r²SCAN with spin–orbit coupling predicts that holes in LaAsP4 in P21/m (remark: The undoped crystal's own electrons and holes change the coefficient by 10 μV/K or more up to 10¹⁸ per cm³ at 300 K, up to 10¹⁹ at 600 K and up to 10²⁰ at 900 K, and the second set's often at heavier doping and lower temperature too. Those values, of which some even have their sign reversed, hang on the gap, and on giving electrons and holes the same relaxation time. r2SCAN usually makes a gap too narrow. HSE06 gives these bands a gap of 0.63 eV) has an absolute Seebeck coefficient S(T = 600 K) at doping level N = 1e+18 cm⁻³ of -72 μV K⁻¹, an absolute Seebeck coefficient S(T = 600 K) at doping level N = 1e+19 cm⁻³ of 183 μV K⁻¹, an absolute Seebeck coefficient S(T = 600 K) at doping level N = 1e+20 cm⁻³ of 284 μV K⁻¹ and an absolute Seebeck coefficient S(T = 600 K) at doping level N = 1e+21 cm⁻³ of 108 μV K⁻¹.